Computed values

Task: estimate the v2-sregTM result for ordered Ba₀.₅Ca₀.₅Ag₂ (space group Pmmm, orthorhombic) (1/1 superlattice).
Answer: R at 589 nm 65.17 %, n(589 nm) 1.387, extinction coefficient k at 589 nm 3.199, n(193 nm) 0.967 and extinction coefficient k at 193 nm 1.292